[PBE] TiTaSi4 (No. 22), at 8 GPa: unit cell dimension a = 4.742 Å, b lattice parameter = 8.171 Å, unit-cell parameter c = 8.536 Å, mass density = 6.851 g/cc, average nearest-neighbor distance ⟨dNN⟩ = 2.518 Å, distance from titanium to the closest atom in its first coordination shell = 2.546 Å